Computed values

GAM predicts that VWTa2Te8 (P3m1, No. 156) has a spin polarization near the Fermi level of 4.57 % and a highest spin magnetic moment among all atomic sites of 1.239 μB.